Computed values

| Compound | Space group | Case | Theory | Remark | Structural energy difference relative to the Cmmm form [meV atom⁻¹] |
|---|---|---|---|---|---|
| tetragonal FeCo3 | P4/mmm | - | EAM (force field) | - | 5.00 |
| cubic VW | Pm-3m | - | DFT-PBEsol | doubtful: it includes the strain energy of another functional's geometry | -9.69 |
| orthorhombic Ta2O5 | Cmmm | P2/m before relaxation | DFT-PBEsol | - | 0.00 |
| IrPt | R-3m | - | DFT (LDA) | doubtful: it includes the strain energy of another functional's geometry | -147.9 |
| rhombohedral RuFe | R-3m | - | DFT (LDA) | not the ground state; doubtful: it includes the strain energy of another functional's geometry | -197.7 |
| cubic WAg | Pm-3m | - | EAM (force field) | - | 384.2 |
| tetragonal BiTaO4 | I4_1/a | - | DFT (LDA) | doubtful: it includes the strain energy of another functional's geometry | -106.6 |
| tetragonal RuNbO4 | I-4m2 | - | AM05 | doubtful: it includes the strain energy of another functional's geometry | 78.56 |
| B2 CoFe | - | - | MEAM (force field) | - | -40.33 |
| orthorhombic VSi | Amm2 | - | DFT-PBEsol | doubtful: it includes the strain energy of another functional's geometry | -30.89 |
| cubic CoAg | Pm-3m | - | WC | doubtful: it includes the strain energy of another functional's geometry | 52.22 |
| rhombohedral CdIn | R-3m | - | LAK | doubtful: it includes the strain energy of another functional's geometry | -6.04 |
| cubic SrLa | Pm-3m | - | MS2 | doubtful: it includes the strain energy of another functional's geometry | 46.49 |
| cubic TiSi | F-43m | - | rSCAN | doubtful: it includes the strain energy of another functional's geometry | 1093 |
| cubic PbBi | Pm-3m | - | PET-OMAD-S (machine-learned potential) | - | 22.45 |
| RuCo | R-3m | - | PW91 | not the ground state; doubtful: it includes the strain energy of another functional's geometry | -193.7 |
| TaW | Pm-3m | - | EAM (force field) | - | 27.02 |